DFT results

orthorhombic KCuBeTiSe3S in Ama2, no. 40 by HSE06 hybrid DFT -> calculated minimum direct energy gap 2.41 eV
rhombohedral Os4GeSi3 in R-3m, no. 166 by r2SCAN meta-GGA -> bulk elastic modulus 303 GPa
tetragonal platinum titanium oxide PtTi2O6 in P4_2/mnm, no. 136 by r2SCAN meta-GGA -> magnetic moment per atom 0.00 μB/atom
monoclinic CaP2O6N2H6 (011) surface in P2_1/c, no. 14 by r²SCAN+rVV10 -> surface energy γ 0.64 J/m^2
chalcopyrite BeGeAs2 by r2SCAN meta-GGA -> mass density 4.85 g/cm³, signed distance to the hull of all other phases (positive above) -65 meV/atom, energy of cohesion 3.59 eV/atom
orthorhombic palladium aluminum titanium oxide PdAl16Ti7O40 (101) surface in Pmm2, no. 25 by r2SCAN meta-GGA (remark: may be polar) -> surface energy γ 1.05 J/m^2
trigonal cesium nickel germanide CsNi3Ge3 in P-3m1, no. 164 by r²SCAN+rVV10 -> volume per atom 24.1 Å3/atom
orthorhombic CdInAsTe in Pmn2_1, no. 31 by r2SCAN meta-GGA -> formation energy per atom -0.45 eV/atom
cubic platinum copper telluride Pt6CuTe (110) surface in Fm-3m, no. 225 by r²SCAN+rVV10 (remark: perhaps lowered by a distortion) -> surface energy γ 1.26 J/m^2
Ca11Co8PdGe12O48 in C2 by r²SCAN+U -> magnetic moment per atom 0.00 μB/atom
cubic nickel ruthenium phosphide NiRuP in F-43m, no. 216 by r2SCAN meta-GGA -> volume per atom 12.7 Å3/atom
orthorhombic yttrium cobalt nickel silicide Y2Co2NiSi in Cmcm, no. 63 by r2SCAN meta-GGA -> magnetic moment per atom 0.00 μB/atom
tetragonal potassium magnesium zinc arsenide K2MgZnAs2 (001) surface in P-4m2, no. 115 by HSE06, as a correction to r²SCAN+rVV10 -> ionization potential from the HSE06 hybrid functional 1.93 eV, hybrid-functional (HSE06) electron affinity at the most stable facet 0.41 eV
tetragonal intermetallic NbFe2Ni8Ga5 in P4/mmm, no. 123 by r2SCAN meta-GGA -> formation energy per atom -0.27 eV/atom
monoclinic ThCN in C2/m, no. 12, neutral missing nitrogen atom (v_N), N-rich by r2SCAN meta-GGA -> E_f 3.52 eV
CsBiO3 in P63/mmc by r²SCAN+rVV10 -> magnetic moment per atom 0.00 μB/atom
monoclinic intermetallic ZrIr2Zn in C2/m, no. 12 by r2SCAN meta-GGA -> volume per atom 15.6 Å3/atom
monoclinic TlMgB5O10 in P2_1/c, no. 14 by HSE06 hybrid DFT -> calculated minimum direct energy gap 3.49 eV
rhombohedral yttrium oxide YO in R-3m, no. 166 by r2SCAN meta-GGA -> bulk elastic modulus 113 GPa
calcium-ferrite-type CaGa2O4 in Pnma by HSE06 hybrid DFT -> calculated minimum direct energy gap 5.18 eV
rhombohedral hafnium platinum tin germanide Hf2Pt2SnGe in R3m, no. 160 by r²SCAN+rVV10 -> magnetic moment per atom 0.00 μB/atom
tetragonal intermetallic Li2TiTaAl4 in P4/mmm, no. 123 by DFT (PBEsol) -> bulk elastic modulus 80 GPa
tetragonal MgAlTe2I (001) surface in I-42d, no. 122 by r²SCAN+rVV10 -> surface energy γ 0.47 J/m^2
orthorhombic Pr12AlGe8Si3 in Amm2, no. 38 by r2SCAN meta-GGA -> shear modulus μ 47 GPa, elastic modulus (E) 116 GPa